We ran r2SCAN+rVV10 on face-centered cubic Au(111)/orthorhombic MgB<sub>7</sub>(011), lattice match 3 and found that its minimum interfacial distance is 2.17 Å and its interfacial dipole is 0.0150 eV.
When hexagonal Co(0001)/hexagonal TlInS<sub>2</sub>(0001) is calculated with r2SCAN+rVV10, the minimum interfacial distance is 2.61 Å and the interfacial dipole is 1.28 eV.
When rhombohedral Ni<sub>3</sub>S<sub>2</sub>(10-11)/orthorhombic ThS<sub>2</sub>(100) is calculated with r2SCAN+rVV10, the minimum interfacial distance is 2.22 Å and the interfacial dipole is -0.440 eV.
We ran r2SCAN+rVV10 on Pm-3m VRh3(111) on R-3 MnTiO3(0001) and found that its minimum interfacial distance is 1.96 Å and its interfacial dipole is 2.40 eV.